Simulation summary

EuNd3O4Cl4 (space group Pmm2, #25)
functional: r²SCAN
mean atomic volume: 18 Å³ per atom

Sn4Co4La3 (space group C2/m, #12)
functional: r²SCAN
mean atomic volume: 24 Å³ per atom

Er2LaNa3Te6 (space group C2/m, #12)
functional: r2SCAN+rVV10
mean atomic volume: 32 Å³ per atom

Pt3BaSi (space group P4mm, #99)
functional: r²SCAN
mean atomic volume: 20 Å³ per atom

TlNaRb2P2 (space group Ibam, #72)
functional: r2SCAN+rVV10
mean atomic volume: 29 Å³ per atom

AuBe5-type Cu5Zr
functional: r²SCAN
mean atomic volume: 13 Å³ per atom

ordered Sr0.5Ca0.5I2 (space group P2/m, #10)
functional: r2SCAN+rVV10
mean atomic volume: 43 Å³ per atom

Sc3GaO (space group C2/m)
functional: r²SCAN
mean atomic volume: 18 Å³ per atom

GaAl2C (space group R-3m)
functional: r²SCAN
mean atomic volume: 15 Å³ per atom

SnSr2F8 (space group Cm, #8)
functional: r²SCAN
mean atomic volume: 13 Å³ per atom

Pb3PuO6 (space group R-3)
functional: r2SCAN+U
mean atomic volume: 17 Å³ per atom

Ti8Pb8O23 (space group Pm, #6)
functional: r2SCAN+U
mean atomic volume: 13 Å³ per atom

W2TeSe3 (space group Pm)
functional: r2SCAN+rVV10
mean atomic volume: 23 Å³ per atom

Au2Pt3Ca8 (space group Cmmm, #65)
functional: r²SCAN
mean atomic volume: 27 Å³ per atom

NiFe3 (space group P2/m, #10)
functional: r²SCAN
mean atomic volume: 12 Å³ per atom

SrCaF4 (space group I41/amd)
functional: r²SCAN
mean atomic volume: 15 Å³ per atom